| crystal | system | functional | remark | result |
|---|---|---|---|---|
| reaction Ir(EtCp)(chd)* + O* → Ir(chd)* + cyclo[C(CH2CH3)(O)CHCHCHCH]* on Ir(100) | chd: 1,3-cyclohexadiene | harmonic transition-state theory on rev-vdW-DF2 | this method missed its lab check on barriers; an adsorbed state has a lower form, perhaps behind a barrier; DFT didn't follow the whole path | log₁₀(k1/s⁻¹), forward step, per site with θ = 1 for each adsorbed reactant, T = 200 °C 9.1; log₁₀(k1/s⁻¹), forward step, per site with θ = 1 for each adsorbed reactant, T = 300 °C 9.6; log₁₀(k1/s⁻¹), forward step, per site with θ = 1 for each adsorbed reactant, T = 400 °C 10.0 |
| reaction Ni(EtCp)2* → Ni(EtCp)* + (EtCp)* on Al/Ni-terminated NiAl(110) precovered with 7.3 CH3 per nm² | 1.64 nm² cell | harmonic transition-state theory on r²SCAN+rVV10//rev-vdW-DF2 | the same calculation in rev-vdW-DF2 missed its lab check on clean surfaces' barriers; the barrier may be too high, as the path starts above the reactants' lowest state; a lower path, on which other bonds change too, may exist; may be too fast, as any rise to the separated fragments isn't counted | log10 of the rate constant of the forward reaction in s⁻¹ at 200 °C -15.7; log10 of the rate constant of the forward reaction in s⁻¹ at 300 °C -10.8; log10 of the rate constant of the forward reaction in s⁻¹ at 400 °C -7.3; log10(sr) at 300 °C, with sr the reactive sticking coefficient without blocking by the layer -22.7 |